Task: estimate the r²SCAN+rVV10 result for the reaction B-N + CH3OH → B-OCH3 + H-N of one molecule with one B-N bond in amorphous SiBCN with 8% H (modelled as Si28B24N54C8H10) (at one 1.51 Å bond picked as typical, with the attacked B bonded to 2 N and 1 C, and the leaving N to 1 B and 2 Si at angles of 124° and 140° to the bond) (remark: the glass is a bond-switching model; this glass's gap and easiest reactions may be those of defects; the attacked bond doesn't fully break).
Answer: zero-point energy correction to the transition-state energy relative to the free gas and the empty glass -0.05 eV and zero-point vibrational energy correction to the reaction energy (isolated molecule and bare glass as reactants) 0.10 eV

Q: What does r²SCAN+rVV10 give for the reaction La-O + NH3 → La-NH2 + H-O of one molecule with one La-O bond in glassy La$_{2}$O$_{3}$ (at one 2.55 Å bond picked for a low transition state, with the attacked La bonded to 6 O, and the leaving O to 4 La at angles of 89°, 94° and 122° to the bond) (remark: a learned potential made the glass; other bonds change too; the attacked bond doesn't fully break)?
A: The zero-point energy correction to the transition-state energy relative to the free gas and the empty glass is -0.04 eV and the zero-point vibrational energy correction to the reaction energy (isolated molecule and bare glass as reactants) is 0.06 eV.

Q: What does r²SCAN+rVV10 give for the reaction Si-O + H2S → Si-SH + H-O of one molecule with one Si-O bond in a-SiOC (9 at.% C, H-free, Si$_{42}$C$_{10}$O$_{64}$ supercell) (at one 1.66 Å bond picked as typical, with the attacked Si bonded to 3 O and 1 C, and the leaving O to 2 Si at an angle of 129° to the bond) (remark: the glass is a bond-switching model; rough, as the saddle's unstable mode wasn't resolved; a higher saddle may lie on the way)?
A: The zero-point energy correction to the transition-state energy relative to the free gas and the empty glass is 0.16 eV.

Task: estimate the r²SCAN+rVV10 result for the reaction Nb-O + NH3 → Nb-NH2 + H-O of one molecule with one Nb-O bond in glassy Nb$_{2}$O$_{5}$ (at one 2.01 Å bond picked as typical, with the attacked Nb bonded to 5 O, and the leaving O to 3 Nb at angles of 105° and 124° to the bond) (remark: a learned potential made the glass; other bonds change too; rough, as the saddle's unstable mode wasn't resolved).
Answer: zero-point energy correction to the transition-state energy relative to the free gas and the empty glass 0.14 eV

Task: estimate the r²SCAN+rVV10 result for the reaction Si-C + HCl → Si-Cl + H-C of one molecule with one Si-C bond in non-crystalline SiCN hydrogenated to 21 at.% H (cell formula Si$_{46}$N$_{32}$C$_{26}$H$_{28}$) (at one 1.94 Å bond picked for a low transition state, with the attacked Si bonded to 2 N and 2 C, and the leaving C to 4 Si at angles of 85°, 91° and 134° to the bond) (remark: the glass is a bond-switching model; this glass's gap and easiest reactions may be those of defects; the highest of 2 saddles; a higher saddle may lie on the way).
Answer: zero-point energy correction to the transition-state energy relative to the free gas and the empty glass -0.01 eV

Q: What does r²SCAN+rVV10 give for the reaction La-O + CH3OH → La-OCH3 + H-O of one molecule with one La-O bond in amorphous LaAlO3 (at one 2.33 Å bond picked as typical, with the attacked La bonded to 7 O, and the leaving O to 1 Al and 2 La at angles of 98° and 131° to the bond) (remark: a learned potential made the glass; other bonds change too; the attacked bond doesn't fully break; includes a lasting rearrangement of the glass; a higher saddle may lie on the way)?
A: The zero-point energy correction to the transition-state energy relative to the free gas and the empty glass is 0.02 eV.

Q: What does r²SCAN+rVV10 give for the reaction Si-N + HCl → Si-Cl + H-N of one molecule with one Si-N bond in amorphous Si4O5N2 (at one 1.62 Å bond picked for a low transition state, with the attacked Si bonded to 4 N, and the leaving N to 2 Si at an angle of 142° to the bond) (remark: a learned potential made the glass; the attacked bond doesn't fully break)?
A: The zero-point energy correction to the transition-state energy relative to the free gas and the empty glass is 0.02 eV and the zero-point vibrational energy correction to the reaction energy (isolated molecule and bare glass as reactants) is 0.17 eV.

Task: estimate the r²SCAN+rVV10 result for the reaction Si-N + H2 → Si-H + H-N of one molecule with one Si-N bond in glassy Hf$_{2}$Si$_{2}$O$_{5}$N$_{2}$ (at one 1.71 Å bond picked for a low transition state, with the attacked Si bonded to 2 O and 2 N, and the leaving N to 1 Si and 3 Hf at angles of 84°, 123° and 134° to the bond) (remark: a learned potential made the glass; other bonds change too; rough, as the saddle's unstable mode wasn't resolved; the attacked bond doesn't fully break; a higher saddle may lie on the way).
Answer: zero-point energy correction to the transition-state energy relative to the free gas and the empty glass 0.18 eV

Task: estimate the r²SCAN+rVV10 result for the reaction Si-Si + HBr → Si-Br + H-Si of one molecule with one Si-Si bond in hydrogenated amorphous silicon, with 10% H (modelled as H12Si108) (at one 2.33 Å bond picked for a low transition state, with the attacked Si bonded to 4 Si, and the leaving Si to 4 Si at angles of 89°, 111° and 134° to the bond) (remark: a learned potential made the glass; other bonds change too; some cells of the glass have a lower form; the attacked bond doesn't fully break).
Answer: zero-point energy correction to the transition-state energy relative to the free gas and the empty glass -0.03 eV and zero-point vibrational energy correction to the reaction energy (isolated molecule and bare glass as reactants) 0.05 eV

Task: estimate the r²SCAN+rVV10 result for the reaction Si-O + HCl → Si-Cl + H-O of one molecule with one Si-O bond in glassy HfSiO$_{4}$ (at one 1.65 Å bond picked as typical, with the attacked Si bonded to 4 O, and the leaving O to 1 Si and 2 Hf at angles of 125° and 137° to the bond) (remark: a learned potential made the glass; the highest of 2 saddles; rough, as the saddle's unstable mode wasn't resolved; leaves out any barrier to the bond's final parting).
Answer: zero-point energy correction to the transition-state energy relative to the free gas and the empty glass 0.13 eV

Q: What does r²SCAN+rVV10 give for the reaction Si-Si + H2 → Si-H + H-Si of one molecule with one Si-Si bond in amorphous SiOₓ with x = 1.5 (modelled as Si44O66) (at one 2.34 Å bond picked as typical, with the attacked Si bonded to 2 O and 2 Si, and the leaving Si to 4 Si at angles of 96°, 97° and 104° to the bond) (remark: the glass is a bond-switching model; other bonds change too)?
A: The zero-point energy correction to the transition-state energy relative to the free gas and the empty glass is 0.08 eV.